{"compound": "ZrPtIn", "space_group": "P-62m", "method": "PBEsol", "density of electronic states g(E) within roughly 0.2 eV on either side of the Fermi level [states/eV per atom]": 0.310, "G_Hill [GPa]": 66.64, "modulus of elasticity (Hill average) [GPa]": 175.1, "elastic modulus C11 [GPa]": 254.1, "elastic modulus C12 [GPa]": 116.4, "elastic modulus C13 [GPa]": 124.8}
{"compound": "Pd5Ag2Cu", "space_group": "I4/mmm", "method": "HSE12", "remark": "doubtful", "density of electronic states g(E) within roughly 0.2 eV on either side of the Fermi level [states/eV per atom]": 0.424}
{"compound": "ZrSi2", "space_group": "Cmcm", "system": "+3% strain along [100], no Poisson relaxation", "method": "LAK", "density of electronic states g(E) within roughly 0.2 eV on either side of the Fermi level [states/eV per atom]": 0.258}
{"compound": "CuAgZnIn", "space_group": "F-43m", "method": "PBEsol+SOC", "density of electronic states g(E) within roughly 0.2 eV on either side of the Fermi level [states/eV per atom]": 0.191}
{"compound": "Ti3MoC2As2", "space_group": "P3m1", "method": "r2SCAN", "density of electronic states g(E) within roughly 0.2 eV on either side of the Fermi level [states/eV per atom]": 0.235}
{"compound": "La2PtGe3", "space_group": "Imm2", "system": "in the La2PtSi3 lattice", "method": "r2SCAN", "density of electronic states g(E) within roughly 0.2 eV on either side of the Fermi level [states/eV per atom]": 0.402}
{"compound": "MgTa2C", "space_group": "P63/mmc", "method": "r2SCAN", "density of electronic states g(E) within roughly 0.2 eV on either side of the Fermi level [states/eV per atom]": 0.319}
{"compound": "NbMoVCrC2", "space_group": "P4mm", "method": "r2SCAN", "density of electronic states g(E) within roughly 0.2 eV on either side of the Fermi level [states/eV per atom]": 0.500}
{"compound": "BaSrCu2", "space_group": "P4/mmm", "method": "rMS-RPBEl", "density of electronic states g(E) within roughly 0.2 eV on either side of the Fermi level [states/eV per atom]": 0.787, "average Fermi velocity [10⁵ m/s]": 4.479}
{"compound": "Ti4W", "space_group": "I4/m", "method": "HSE06", "density of electronic states g(E) within roughly 0.2 eV on either side of the Fermi level [states/eV per atom]": 1.120}
{"compound": "Zr2TaVN4", "space_group": "P3m1", "method": "PBEsol", "remark": "doubtful: the average over energy may be far from the value at the Fermi level itself, and can even change the other way", "density of electronic states g(E) within roughly 0.2 eV on either side of the Fermi level [states/eV per atom]": 0.434}
{"compound": "RhIn2", "space_group": "P4/mmm", "method": "AM05", "density of electronic states g(E) within roughly 0.2 eV on either side of the Fermi level [states/eV per atom]": 0.483, "average Fermi velocity [10⁵ m/s]": 7.193}
{"compound": "PdNi2Ge4", "space_group": "R-3m", "system": "+4.5% (0001) biaxial strain", "method": "AM05", "density of electronic states g(E) within roughly 0.2 eV on either side of the Fermi level [states/eV per atom]": 0.379}
{"compound": "Ba2CoGa", "space_group": "R3m", "system": "+1% uniaxial strain along [11-20], other dimensions held", "method": "r2SCAN", "density of electronic states g(E) within roughly 0.2 eV on either side of the Fermi level [states/eV per atom]": 1.190, "elastic strain energy [meV per atom]": 0.310, "stress along the uniaxial loading direction (positive for tension) [GPa]": 0.299}
{"compound": "Ba2CaLaSb2", "space_group": "P-4m2", "system": "on the lattice of Ba2CaScSb2", "method": "HSE06", "remark": "doubtful: the average over energy may be far from the value at the Fermi level itself, and can even change the other way", "density of electronic states g(E) within roughly 0.2 eV on either side of the Fermi level [states/eV per atom]": 1.122}
{"compound": "Ru2RhNiAl4", "space_group": "Pmm2", "system": "under uniaxial strain of -3% in the [100] direction", "method": "HISS", "density of electronic states g(E) within roughly 0.2 eV on either side of the Fermi level [states/eV per atom]": 0.140, "elastic strain energy [meV per atom]": 12.75, "stress along the uniaxial loading direction (positive for tension) [GPa]": -10.68}